r²SCAN predicts that CrTa2O7 [I-4m2] (remark: the magnetic order is undecided) has a max. atomic moment of 1.89 μ_B, a magnetisation μ0M of 0.18 T, a magnitude of the spin polarisation P at the Fermi energy of 100 % and an energetic preference for ferromagnetism over the lowest-lying alternative ordering of 0.0 meV per magnetic atom.

HSE gives Cu2W2O7 [C2/m] a volume of 13 Å3/atom.

r²SCAN gives CaLa2PtO6 [P2_1/m] (non-spin-polarized) a formation energy from the elements of -2.7 eV/atom.

r²SCAN+U gives Na11Cu7O12 [Cm] an E(lowest collinear) − E(spin spiral) of 0.0 meV per magnetic atom, a twist rate of the spin spiral of 0 ° per nm and a spin-spiral turn angle between the closest neighbors that turn, measured from collinear alignment of 0.00 deg.

r²SCAN+D4 gives BiSb (bismuth antimonide) [C2/m] a bulk modulus K of 24 GPa.

r²SCAN predicts that Be5BO5N [P3m1] has a formation energy from the elements of -2.6 eV/atom.

r²SCAN+U+rVV10 predicts that Sn2VO5 [C2/m] has a ρ_calc of 6.39 g/cc, an energy above the convex hull of competing phases of 259 meV/atom and a density of states at the Fermi level of 0.23 per eV per atom.

r²SCAN predicts that SrZnS2 [Pnma] has a ρ_calc of 3.96 g/cc, an energy above the convex hull of competing phases of 67 meV/atom and a cohesive energy of 3.95 eV/atom.

r²SCAN predicts that BaTaAg [P2_1/m] has a calculated band gap Eg of 0.0 eV.

r²SCAN+rVV10 predicts that SrB2O3F2 [P31m] (non-spin-polarized) has a calculated band gap Eg of 8.2 eV.

r²SCAN predicts that Pt4Ge [I4_1/amd] has a formation energy from the elements of -0.2 eV/atom.

r²SCAN predicts that O'3-sodium nickel oxide has a formation energy from the elements of -1.4 eV/atom.